With r2SCAN meta-GGA, we obtain for the (210) cubic lanthanum titanium trioxide surface (space group Pm3̄m, no. 221) a surface energy of 1.36 J/m2.
Calculations on the (101) surface plane of realgar (tetraarsenic tetrasulfide) with r²SCAN+rVV10 yield a surface energy of 0.19 J/m2.
Calculations on the (112) BaCaTe₄ surface (space group P4/nbm, no. 125) with r2SCAN meta-GGA yield a surface energy of 0.38 J/m2.
Calculations on the (221) Ca₂BiMnO₆ surface (space group Cmc2₁, no. 36) with r2SCAN meta-GGA (remark: may be polar) yield a surface energy of 0.74 J/m2.
Calculations on the (101̄7) Ho₂CTe surface (space group R3̄m, no. 166) with r²SCAN+rVV10 yield a surface energy of 1.03 J/m2.
With r2SCAN meta-GGA, we obtain for the (210) surface plane of Tl-1201 (TlSr₂CuO₅) a surface energy of 0.97 J/m2.
Calculations on the (10-11) surface of YCo3GeB (space group P6/mmm) with r2SCAN meta-GGA yield a surface energy of 1.95 J/m2.
Calculations on the (201) bixbyite-type vanadium sesquioxide surface with r2SCAN meta-GGA yield a surface energy of 1.73 J/m2.
With r2SCAN meta-GGA, we obtain for the (102) surface of Ti4Sn (space group P21/m) a surface energy of 1.78 J/m2.
With r2SCAN meta-GGA, we obtain for the (012) Ta₂BeSi surface (space group P2₁/m, no. 11) a surface energy of 2.73 J/m2.
With r2SCAN meta-GGA, we obtain for the (101̄4) KScO₂ surface (space group R3̄m, no. 166) a surface energy of 0.62 J/m2.
Calculations on the (130) chlorotrifluorosilane surface (space group Cmc2₁, no. 36) with r²SCAN+rVV10 yield a surface energy of 0.09 J/m2.